First-principles data

Formula; Symmetry; Case; Theory; ⁶⁹Ga nuclear quadrupole coupling eQV_zz/h [MHz]; Asymmetry of the EFG tensor; Integrated spin magnetization in the atom's Voronoi volume [electrons]; PAW-sphere s spin population of the atom [electrons]; Np↑ − Np↓ in the atom's PAW sphere [electrons]
wurtzite GaN; P6_3mc, no. 186; As atom occupying a N lattice site adjacent to a Li atom occupying a Ga lattice site (AsN–LiGa), charge -1, spin 1/2, about C3v symmetry, nucleus: Ga with 4 N at 1.89 to 1.97 Å, 3.57 Å from the atom with the most spin, mean of 6 alike; HSE06 hybrid DFT; -20.2; 0.32; -0.002; -0.001; -0.001